Calculated properties

DFT-LDA gives a slab model of the (001) surface of NiPt (thickness ~8 Å, Ru replacing the outermost Ni atoms) (remark: doubtful) an electronic density of states near the Fermi level (within about 0.2 eV) of 1.912 states/eV per atom.
r2SCAN meta-GGA gives a (11$\bar{2}$0) slab of V$_{2}$IrC in P6$_{3}$/mmc, No. 194 (4.2 Å thick layer) an electronic density of states near the Fermi level (within about 0.2 eV) of 0.833 states/eV per atom.
r2SCAN meta-GGA gives a (100) slab of TiAlN in I$\bar{4}$m2, No. 119 (4.2 Å thick layer) an electronic density of states near the Fermi level (within about 0.2 eV) of 0.749 states/eV per atom.
DFT (PBEsol) gives a slab model of the (100) surface of PdAgF$_{4}$ (~11 Å thick ({110} of the parent tetragonal lattice)) an electronic density of states near the Fermi level (within about 0.2 eV) of 0.345 states/eV per atom.
r²SCAN+rVV10 predicts that a (10$\bar{1}$0) slab of Ti$_{3}$Cu$_{4}$Ge$_{2}$ in P$\bar{6}$2m, No. 189 (15.9 Å thick layer) has an electronic density of states near the Fermi level (within about 0.2 eV) of 0.554 states/eV per atom.
HSE06 hybrid DFT gives a (111) slab of Ni$_{2}$As in Fm$\bar{3}$m, No. 225 (15.6 Å thick layer) an electronic density of states near the Fermi level (within about 0.2 eV) of 0.590 states/eV per atom.
r2SCAN meta-GGA predicts that a (110) slab of Ni$_{3}$Te$_{2}$Se$_{4}$ in C2/m, No. 12 (3.6 Å thick layer) (remark: doubtful: the average over energy may be far from the value at the Fermi level itself, and can even change the other way) has an electronic density of states near the Fermi level (within about 0.2 eV) of 0.536 states/eV per atom.
HSE06 hybrid DFT gives Ta5Mo3 in C2/m an electronic density of states near the Fermi level (within about 0.2 eV) of 0.649 states/eV per atom.
r2SCAN meta-GGA predicts that a (11$\bar{2}$0) slab of Pt$_{3}$Ag in R$\bar{3}$m, No. 166 (4.1 Å thick layer) has an electronic density of states near the Fermi level (within about 0.2 eV) of 1.542 states/eV per atom.
DFT (PBEsol) gives a (001) slab of Pd$_{7}$Cu$_{4}$In in P$\bar{1}$, No. 2 (13.2 Å thick layer) an electronic density of states near the Fermi level (within about 0.2 eV) of 0.502 states/eV per atom.
HSE06 hybrid DFT gives the (100) surface of Ag4Zn3 in I4/mmm (6.1 Å film) (remark: doubtful: the cells may differ in a second way, such as a distortion that only some of them made, so their differences needn't come from the stated change) an electronic density of states near the Fermi level (within about 0.2 eV) of 0.305 states/eV per atom.
WC predicts that the (101) surface of Cu2Al5 in I4/mmm (8.3 Å film) (remark: doubtful) has an electronic density of states near the Fermi level (within about 0.2 eV) of 0.344 states/eV per atom.